DFT results

formula & case & functional & remark & ΔBE (Ta 4f, Fermi-referenced solid minus vacuum-referenced TaF5 gas) [eV] & shift in Ta 4f binding energy from its average over the electrode's interior tantalum atoms [eV] & initial-state component of the tantalum 4f chemical shift from the mean peak position inside the electrode [eV] & Ta 4f ΔBE (screening contribution, vs. electrode-interior average) [eV] \\
\hline
amorphous HfO2 between TaN(001) electrodes & Ta atom (bonded to 1 O at 2.13 Å, 5 N at 2.22 to 2.30 Å and 1 Ta at 2.80 Å; in the electrode's outer plane) in a stack & PBEsol ΔSCF on r²SCAN geometries & atoms' shifts narrowly missed their lab check; one small model of the interface & -11.39 & -0.06 & -0.04 & -0.02 \\